First-principles data

When ordered MoSe1.25Te0.75 (space group Pm) is calculated with rev-vdW-DF2, the average nearest-neighbor distance at the 6-coordinate Mo site is 2.613 angstrom.
We ran PBE+D3(BJ) on ordered MoSe1.75S0.25 (space group Cm) and found that its average nearest-neighbor distance at the 6-coordinate Mo site is 2.512 angstrom.
When Mo4Cr3N7 (space group C2/m) is calculated with DFT (PBEsol), the average nearest-neighbor distance at the 6-coordinate Mo site is 2.160 angstrom.
When Sr2HfMoN4 (space group C2/m) is calculated with DFT (PBEsol), the average nearest-neighbor distance at the 6-coordinate Mo site is 2.165 angstrom.